DFT results

La2 Ni2 Se1 [No. 166] by r²SCAN => density 6.78 g/cc, formation energy with respect to competing phases 12 meV/atom, cohesion energy 4.99 eV atom⁻¹, D(EF) 0.84 per eV per atom
Ba1 Cu2 S4 Ti1 [No. 40] by r²SCAN+rVV10 => average volume per atom 22 A^3/atom
tolovkite (IrSbS), (100) slab, against: water by band alignment in DD-RSH-CAM (as a correction to r²SCAN+rVV10) => DD-RSH-CAM driving force for photocatalytic hydrogen evolution at pH 7 0.33 eV, VBM depth below the O₂/H₂O level at pH 7 (DD-RSH-CAM) 0.45 eV, DD-RSH-CAM minimum band-edge margin for straddling the water redox potentials at neutral pH 0.33 eV
O1 Tl2 [No. 164] by optB86b-vdW => density 10.06 g/cc, formation energy with respect to competing phases -83 meV/atom; vs experiment: O1 Tl2 (rhombohedral, R-3m): density 10.36 g/cm³